DFT results

Q: What does PBEsol + non-self-consistent spin-orbit coupling on rescaled r2SCAN geometries give for a self-supporting film (orientation (010), thickness 1.45 nm) of PtSi [Pnma, No. 62] (number of atomic layers: 8, T: 300 K, transport axis: [100]) (remark: not checked against measurements)?
A: The ballistic-limit G/W (chemical potential shift Δμ = -0.2 eV) is 7.30 G₀/nm, the ballistic-limit G/W (chemical potential shift Δμ = -0.1 eV) is 7.59 G₀/nm, the ballistic-limit G/W (chemical potential shift Δμ = +0.1 eV) is 7.58 G₀/nm and the ballistic-limit G/W (chemical potential shift Δμ = +0.2 eV) is 7.12 G₀/nm.

Q: What does DFT-r2SCAN give for Al migration along the Σ5 (210)[001] symmetric tilt grain boundary in fcc Ir (remark: this method missed its lab check)?
A: The energy barrier for migration along [001] of the pair formed by Al on an Ir site and an Ir vacancy is 1.44 eV, the energy barrier for migration along [1-20] of the pair formed by Al on an Ir site and an Ir vacancy is 1.90 eV, the barrier to aluminum migration by an interstitial or interstitialcy mechanism along [001] is 1.53 eV and the barrier to aluminum migration by an interstitial or interstitialcy mechanism along [1-20] is 2.21 eV.

Task: estimate the RPBE//rev-vdW-DF2 result for NH<sub>3</sub> adsorbate on RuSi(110) in the CsCl structure, terminated by both Ru and Si, carrying 6.2 preadsorbed N per nm² (surface cell area 0.97 nm²) (remark: the same calculation in rev-vdW-DF2 missed its lab check on clean surfaces; the surface itself rearranges).
Answer: adsorption energy ΔE<sub>ads</sub> (exothermic negative) -0.79 eV and change in adsorption energy relative to the clean surface (positive = weaker binding) -0.28 eV

Task: estimate the LAK on r2SCAN geometries result for an O atom (bonded to 1 In and 2 Ga; 2.89 Å from the defect) at an O vacancy (charge +2; the missing O was bonded to 1 In and 2 Ga; nearest metals Ga at 1.8 Å, Ga at 2.3 Å, In at 2.5 Å, In at 3.1 Å and In at 3.4 Å) in indium gallium oxide (amorphous, 1 In per 1 Ga) (remark: such values missed their lab check; a learned potential made the glass).
Answer: ¹⁷O quadrupole coupling C_Q (eQV_zz/h) 5.22 MHz

Q: What does transition-state theory on RPBE with r2SCAN+rVV10's prefactor give for one adsorbed Pb atom on an Cu(110) substrate (remark: the same calculation in r2SCAN+rVV10 missed its lab check on barriers)?
A: The hopping rate per path in the easiest direction at 25 °C is 1.2e+09 s⁻¹, the hopping rate per path in the easiest direction at 100 °C is 4.7e+09 s⁻¹, the hopping rate per path in the easiest direction at 250 °C is 2.2e+10 s⁻¹ and the hopping rate per path in the easiest direction at 400 °C is 5.3e+10 s⁻¹.

Q: What does DFT-PBEsol give for a native rhenium interstitial (Re<sub>i</sub>) in ReAl<sub>6</sub> [Cmcm, No. 63] (remark: not checked against measurements)?
A: The defect formation energy (effective), E<sub>f</sub>^eff, for the on-stoichiometry crystal at 300 °C is 2.63 eV.

Q: What does DFT-r2SCAN give for hydrogen at an interstitial site neighboring nitrogen at the oxygen position (H<sub>i</sub>–N<sub>O</sub>) in hafnon (HfSiO<sub>4</sub>) (charge state +2)?
A: The O Bader charge (one atom, 2.7 Å from the defect center) is -1.50 e, the O Bader charge (one atom, 2.8 Å from the defect center) is -1.49 e, the Si Bader charge (one atom, 2.9 Å from the defect center) is 3.19 e, the Si Bader charge (one atom, 3.1 Å from the defect center) is 3.17 e, the Hf Bader charge (one atom, 3.1 Å from the defect center) is 2.72 e and the O Bader charge (one atom, 3.1 Å from the defect center) is -1.49 e.

Task: estimate the rev-vdW-DF2 result for the reaction Al(CH3CH(CH2)CH3)2(iPr-amd)* → Al(CH3CH(CH2)CH3)2* + iPr-amd* on Al-terminated Ni2Al3(10-11) (iPr-amd: N,N'-diisopropylacetamidinate) (remark: the barrier may be far too high, as the path may not begin at the reactant's lowest pose).
Answer: d(Al–N) at the transition state for the bond being cleaved 2.52 Å, absolute value of the transition-state imaginary frequency, frozen slab 70 cm⁻¹, net adsorbate charge at the transition state from Bader analysis -1.03 e and zero-point energy contribution to the forward activation barrier 0.03 eV

Q: What does HSE06 on r2SCAN geometries give for an O atom (bonded to 1 Ga and 2 Zn; 3.05 Å from the defect) at interstitial H (charge -1; as a hydroxyl; nearest metals Zn at 2.4 Å, Zn at 2.5 Å, Ga at 2.6 Å, Zn at 2.7 Å and Ga at 2.9 Å) in gallium zinc oxide (amorphous, 1 Ga per 1 Zn) (remark: such values missed their lab check; a learned potential made the glass; metals trap two of the electrons)?
A: The ¹⁷O quadrupole coupling C_Q (eQV_zz/h) is -4.74 MHz.

Task: estimate the HSE06 on r2SCAN+rVV10 geometries result for Sn-doped layered hexagonal ZnO with charge-compensating cation vacancies (Sn on 4.17%, vacancies on 4.17% of cation sites), layers held flat (zero pressure, one Zn<sub>44</sub>Sn<sub>2</sub>O<sub>48</sub> SQS) (remark: not checked against measurements).
Answer: total energy difference with respect to the wurtzite phase 76.6 meV per formula unit

Q: What does DFT-r2SCAN give for Au_Ru in a-Ru<sub>50</sub>Zr<sub>50</sub> (site-averaged) (remark: this method missed its lab check; a learned potential made the glass; sites were chosen for an easy hop of the host's atom)?
A: The vacancy-hop activation energy relative to Ru self-diffusion (migration barrier difference minus binding energy) is -0.24 eV.

Q: What does r2SCAN+rVV10 with HSE06 band edges give for cadmium at the germanium position (CdGe) in ordered GeSe<sub>0.25</sub>S<sub>0.75</sub> [P-1, No. 2] (ordered alloy, Wyckoff site 2i with 3 S neighbors at an average distance of 2.44 Å, chemical potentials of the pure elements) (remark: not checked against measurements)?
A: The ΔH<sub>f</sub> (E<sub>F</sub> = E<sub>VBM</sub> + E<sub>g</sub>/2) is -0.45 eV and the favoured charge state with the Fermi energy at the middle of the band gap is 0.00 e.

Q: What does ωB97M-V/SMD//B3LYP-D4 with 12 explicit outer waters give for aqueous [Cr(C3H3O4)(H2O)4]²⁺ (octahedral, quartet, ligand bound by 2 carboxyl O, protonated at carboxyl O; ligand, in any protonation state: malonate)?
A: The net intrinsic atomic orbital charge of the outer-sphere water molecules is 0.78 e.

Q: What does optB88-vdW on rev-vdW-DF2 geometries give for an ordered monolayer of the alkyne C10H18 (R-C≡CH → RCC* + ½ H2, R = octyl) on bare NiAl(110) (remark: not checked against measurements; a small difference, which magnifies errors)?
A: The reaction energy per additional molecule as coverage goes from 3.46 to 4.33 nm⁻² (negative if favourable) is -2.8 eV.

Task: estimate the rev-vdW-DF2 result for the reaction Co(EtCp)2(g) + 2 SiH3N(CH3)2(g) → CoSi2(s) + 2 cyclo[C(CCH2)CHCHCHCH](g) + 2 CH3NCH2(g) + 7 H2(g) (remark: this method missed its lab check, putting depositions too far uphill).
Answer: electronic energy change of the reaction, ΔE 7.00 eV, ΔG<sub>rxn</sub> (200 °C, each gas at 1 bar) 0.79 eV, ΔG<sub>rxn</sub> (300 °C, each gas at 1 bar) -0.25 eV and ΔG<sub>rxn</sub> (400 °C, each gas at 1 bar) -1.30 eV

Q: What does optB86b-vdW give for a bilayer of BiTeBr (Te-Bi-Br from the bottom) in AbC CaB stacking (stacking listed bottom to top, anions in uppercase) (remark: not checked against measurements; sensitive to the choice of valence shells)?
A: The E − E(AbC AbC) is 93.20 meV per unit cell and the spacing of the atomic planes bounding the van der Waals gap is 3.839 Å.

Task: estimate the rev-vdW-DF2 result for the band of the Si-O stretch of OH bonded to Si (mixed with the motion of the slab's own bonds; bend of OH bonded to Si; 5 modes per cell) at the reacting site before the step O-Ru(C5H5)(CO)2* + H2O → O-Ru(OH)(CO)2* + CpH (earlier: RuCpEt(CO)2 binds at O-H and loses Et as C2H6) on alpha-cristobalite SiO<sub>2</sub> (101) surface carrying 4.9 × 10¹⁴ single silanols/cm² (cell area 1.6 nm²) (remark: not checked against measurements).
Answer: infrared intensity per cell for polarization perpendicular to the surface 160 km/mol

Q: What does r2SCAN+rVV10 give for an O atom (bonded to Mo, and to Ga of the surface) of intact adsorbed MoO2Cl2 on bare In0.5Ga0.5As(110) (coverage 0.69 per nm²) (remark: the alloy is an ordered stand-in)?
A: The internuclear distance of the oxygen-molybdenum bond is 1.74 Å, the length of the O-Ga bond to the substrate is 2.06 Å and the height along the surface normal, measured from the adsorbate-free slab's topmost heavy atom is 0.7 Å.

Task: estimate the LAK with a full core hole on r2SCAN geometries result for an O atom (neighbours Zn at 2.04 Å (which has 4 O), Ga at 2.06 Å (5 O), In at 2.08 Å (6 O), Zn at 2.13 Å (5 O)) in amorphous In-Ga-Zn oxide (In:Ga:Zn = 2:1:3) (defect-free, quenched sample 6, 1 eV broadening, energy scale calibrated to ZnO's measured peak) (remark: such values missed their lab check; a learned potential made the glass).
Answer: O K-edge XANES onset energy at σ = 0.25 Mb 531.71 eV, center of mass of the O K-edge XAS spectrum between 528 and 548 eV 538.24 eV, position of the 1st of 2 absorption peaks at the O K edge 536.0 eV and O K-edge photoabsorption peak location (no. 2 of 2) 539.6 eV

Task: estimate the DD-RSH-CAM result for bismuth at the selenium position (BiSe) in ordered ZnSe<sub>0.25</sub>S<sub>0.75</sub> [P-43m, No. 215] (atomically ordered alloy) (remark: this method missed its lab check on levels).
Answer: luminescence band width at 300 K for capture of a hole by the defect with charge -1 0.39 eV

Q: What does DFT-r2SCAN give for Si on Al's site in θ-Al2O3 [C2/m] (on the Al site with 4 O neighbours at a mean 1.77 Å, net spin 1 μB at charge 0 and 0 μB at charge -1) (remark: one charge is never the lowest (negative U); from an extrapolated curve; such barriers missed their lab check, and real ones can be far lower)?
A: The Marcus barrier height for electron trapping at the defect with charge 0 is 0.33 eV and the hole capture barrier from Marcus theory (initial charge state -1) is 2.12 eV.

Q: What does r2SCAN+rVV10 give for the reaction O-WCl4* + H2O → O-WCl3(OH)* + HCl (co-reactant's ligand exchange; following O-H* + WCl5 → O-WCl4* + HCl; the grafted W is bonded to one O and one OH of the surface) on amorphous InGaZnO<sub>4</sub> surface with an OH density of 6.9 nm⁻² (1.16 nm² surface cell) (remark: charge probably enters the slab's conduction band, so it's sensitive to the k-mesh and method; one patch of a glass that a learned potential made; other bonds change too; the reference surface relaxed to a lower form; the starting fragment isn't quite the equation's)?
A: The difference in zero-point energy between the separated products and the separated reactants (products minus reactants) is -0.07 eV.

Task: estimate the RPBE on r2SCAN geometries result for an additional bismuth atom in the amorphous Ru<sub>72</sub>B<sub>28</sub> matrix (seeded in the largest open-volume sites and relaxed, site-averaged) (remark: the same calculation in r2SCAN missed its lab check; a learned potential made the glass; some hops end in hardly any well; single hops understate the barrier to diffusion).
Answer: lowest single-hop migration barrier 2.27 eV

Task: estimate the DFT-r2SCAN result for carbon at the aluminum position (CAl) in wurtzite AlN [P6<sub>3</sub>mc, No. 186] (M<sub>tot</sub> = 1 μ_B at q = -2, M<sub>tot</sub> = 0 μ_B at q = -3, metastable state at q = -2) (remark: one charge is never the lowest (negative U); such energies were too low in their lab check).
Answer: vertical optical transition energy for electron ionization at q = -3 1.72 eV and E<sub>em</sub> for hole capture at q = -3 (vertical, if radiative) 3.18 eV

Task: estimate the r2SCAN on r2SCAN+rVV10 geometries result for a surface Hf atom (bonded to 6 O; 0.9 Å below the adsorbate-free surface's top heavy atom) beside intact adsorbed BCl3 on clean (001) face of HfO<sub>2</sub> in the monoclinic phase (surface coverage 0.95 nm⁻²) (remark: the surface is metastable, as it has a lower form; at best metastable, as a reacted form is lower; a bond of the surface opens).
Answer: net Bader charge of the hafnium atom in the ground state 2.64 e and net Bader charge of the core-ionized hafnium atom, core-hole charge included 2.78 e

Task: estimate the r2SCAN+rVV10 result for MoF<sub>6</sub> on hydroxylated wz-ZnO(10-10) (3.0 terminal OH, 3.0 bridging OH, 3.0 H<sub>2</sub>O per nm²) (adsorbed without dissociation, 0.75/nm²) (remark: not checked against measurements; at best metastable, as a reacted form is lower in r2SCAN+rVV10; a bond of the surface opens).
Answer: adsorbate binding energy E<sub>b</sub> (more negative = stronger binding) -1.83 eV

Task: estimate the DD-PBE0 on HSE06 geometries result for Mg on Ga's site next to Mg on Ga's site in zinc-blende GaP [F-43m] (charge -1, spin 1/2, about C2v symmetry) (remark: probably depends on the cell's size).
Answer: total gallium spin population 0.06 electrons, total magnesium spin population 0.05 electrons and total phosphorus spin population 0.89 electrons

Q: What does TASK give for an O vacancy with Mg in place of Hf beside it near the interface of amorphous HfO2 on amorphous In2O3 (distance from interface 1 into the amorphous In<sub>2</sub>O<sub>3</sub>: 0.6 Å) (remark: one site in one model; a metastable level in HSE06; the glass itself may hold the carrier; involves a charge at which the stack's own anions bond to each other; the same calculation in HSE06 missed its lab check)?
A: The Fermi level above the amorphous In<sub>2</sub>O<sub>3</sub> VBM at which charge states +2 and +1 have equal formation energy is 0.59 eV.

Task: estimate the r2SCAN with semicore states result for an O atom (bonded to 4 Zn at 1.98 to 2.27 Å) in gallium zinc oxide (amorphous, 1 Ga per 5 Zn) (defect-free, melt-quenched sample 5) (remark: such values missed their lab check; a learned potential made the glass).
Answer: ¹⁷O quadrupole coupling C_Q (eQV_zz/h) 3.83 MHz

Q: What does LAK on r2SCAN geometries give for rutile GeO<sub>2</sub> (P42/mnm) with Sb at 6.25% of the Ge positions and a dopant density of 2.2 × 10²¹ /cm³ (neutral dopants in a periodic supercell, undoped r2SCAN lattice parameters, without SOC) (remark: not checked against measurements)?
A: The dopant scattering strength for electrons 1.89 eV from the band edge at scattering vector 0.90 Å⁻¹, as rms matrix element times cell volume is 87 eV Å³.

Q: What does RPBE at r2SCAN's lattice give for zirconium at the lanthanum position neighboring nitrogen at the oxygen position (ZrLa–NO) in A-La<sub>2</sub>O<sub>3</sub> (defect charge +3, O site with CN = 4, C1 point symmetry)?
A: The nitrogen–oxygen bond distance in the defect center is 1.380 Å.

Task: estimate the rev-vdW-DF2 on r2SCAN+rVV10 geometries result for the reaction Si-O + CH3OH → Si-OCH3 + H-O of one molecule with one Si-O bond in organosilicate glass (SiCOH) with CH2 as a quarter of its bridges (modelled as Si32C16O48H32) (at one 1.62 Å bond picked as typical, with the attacked Si bonded to 3 O and 1 C, and the leaving O to 2 Si at an angle of 143° to the bond) (remark: the same calculation in r2SCAN+rVV10 missed its lab check on reaction energies; the glass is a bond-switching model; other bonds change too).
Answer: reaction energy relative to the gas-phase molecule and the pristine glass (negative = exothermic) 1.15 eV